Calculated properties

formula & case & theory & result \\
\hline
transition state of the gas-phase protolysis ScCp3 + HCOOH → Sc(HCOO)Cp2 + CpH & singlet pathway & ωB97X-D3(BJ) & Sc-C distance (breaking bond) 2.68 Å; Sc-C Mayer bond order (breaking bond) 0.64; H-O distance (breaking bond) 1.18 Å; H-O Mayer bond order (breaking bond) 0.49; Sc-O distance (forming bond) 2.15 Å; Sc-O Mayer bond order (forming bond) 0.42 \\
gaseous ScMe & name: methylscandium & ωB97X-D3(BJ) & Sc-C distance 2.131 Å \\
gaseous Sc(vinyl)3 & - & PBE0-D3(BJ) & Sc-C distance (centre to ligand) 2.141 Å; intrinsic atomic orbital charge on the central Sc 1.23 e; Bader charge on the central Sc 1.88 e \\